First-principles data

MoReS2Te2 (space group Imm2), (110) face, film 5.0 angstroms in thickness / DFT (r2SCAN) / electronic density of states near the Fermi level (within about 0.2 eV) 0.482 states/eV per atom
TiIrO4 (space group Cmmm), (100) face, film 9.5 angstroms in thickness / DFT (PBE) / electronic density of states near the Fermi level (within about 0.2 eV) 0.581 states/eV per atom
MgPt2Al (space group P21), (001) surface, 5.0 Å film / DFT (r2SCAN) (remark: doubtful) / electronic density of states near the Fermi level (within about 0.2 eV) 0.388 states/eV per atom
HfZr3 (space group P63/mmc), (0001) surface, 10.2 Å film / PW91 / electronic density of states near the Fermi level (within about 0.2 eV) 1.459 states/eV per atom
Ru2PtNi (space group P4mm), (110) surface, 3.8 Å film / DFT (PBE) / electronic density of states near the Fermi level (within about 0.2 eV) 1.566 states/eV per atom
YRu2P2 (space group I4/mmm), (100) surface, 8.0 Å film / r²SCAN+SOC / electronic density of states near the Fermi level (within about 0.2 eV) 0.526 states/eV per atom
vacancy-ordered double perovskite cesium hexachlorotungstate(IV), (111) face, film 6.1 angstroms in thickness / DFT (r2SCAN) (remark: doubtful: the average over energy may be far from the value at the Fermi level itself, and can even change the other way) / electronic density of states near the Fermi level (within about 0.2 eV) 1.566 states/eV per atom
PtAu (space group R-3m) / LDA (VWN) / electronic density of states near the Fermi level (within about 0.2 eV) 0.614 states/eV per atom / average band velocity magnitude at E_F 6.157 10⁵ m/s
6R-TaSe2 (space group R3m), sheet, 4 layers / PBE+D3(BJ) / electronic density of states near the Fermi level (within about 0.2 eV) 0.645 states/eV per atom
epsilon-Cu3Sb (space group Pmmn), (100) surface, 8.6 Å film / DFT (r2SCAN) / electronic density of states near the Fermi level (within about 0.2 eV) 0.192 states/eV per atom
ordered Sn0.25Si0.25Ge0.5 (space group P3m1) / DFT (r2SCAN) / electronic density of states near the Fermi level (within about 0.2 eV) 0.025 states/eV per atom
FeTaO4 (space group P21/c), (001) surface, 7.6 Å film / DFT (PBEsol) (remark: not the ground state) / electronic density of states near the Fermi level (within about 0.2 eV) 0.248 states/eV per atom / spin polarization near E_F -62.90 % / largest local spin magnetic moment μ_spin 3.796 μB
CsCl-type LiHg / WC / electronic density of states near the Fermi level (within about 0.2 eV) 0.300 states/eV per atom / average band velocity magnitude at E_F 12.19 10⁵ m/s
CoAgSi4 (space group R-3m), (11-20) face, film 3.8 angstroms in thickness / DFT (PBE) / electronic density of states near the Fermi level (within about 0.2 eV) 0.599 states/eV per atom
Hf2CSi (space group Pmn21), (100) face, film 9.6 angstroms in thickness / DFT (r2SCAN) / electronic density of states near the Fermi level (within about 0.2 eV) 0.322 states/eV per atom
ordered NiGe0.5Si0.5 (space group Pmc21) / RPBE / electronic density of states near the Fermi level (within about 0.2 eV) 0.275 states/eV per atom
α-zirconium (space group P63/mmc) / DFT (PBEsol) / electronic density of states near the Fermi level (within about 0.2 eV) 1.009 states/eV per atom / average band velocity magnitude at E_F 3.397 10⁵ m/s
W4Mo (space group R-3m), (0001) surface, 4.6 Å film / PW91 (remark: doubtful) / electronic density of states near the Fermi level (within about 0.2 eV) 0.714 states/eV per atom
Ag2CuAl2, (001) surface slab, t_film ≈ 9 Å, surface ∥ parent {110}_tet, Au replacing the outermost Ag / optB88-vdW / electronic density of states near the Fermi level (within about 0.2 eV) 0.312 states/eV per atom
orthorhombic nickel germanide / BLYP / electronic density of states near the Fermi level (within about 0.2 eV) 0.301 states/eV per atom
ZrNiAl (space group P-62m), (10-10) face, film 6.0 angstroms in thickness / DFT-LDA / electronic density of states near the Fermi level (within about 0.2 eV) 0.932 states/eV per atom
RhPtAl2 (space group P4/mmm), (110) face, film 11.0 angstroms in thickness / DFT (PBE) / electronic density of states near the Fermi level (within about 0.2 eV) 0.368 states/eV per atom
CdI2-type platinum diselenide / DFT (PBEsol) / electronic density of states near the Fermi level (within about 0.2 eV) 0.256 states/eV per atom
γ-TiAl (space group P4/mmm) / DFT (PBE) / electronic density of states near the Fermi level (within about 0.2 eV) 0.908 states/eV per atom / average band velocity magnitude at E_F 3.658 10⁵ m/s